Calculated properties

LaLu2NO2 (space group P-3m1, #164) by DFT-HSE06 => mean density of states in a window of roughly ±0.2 eV centred on EF 0.103 states/eV per atom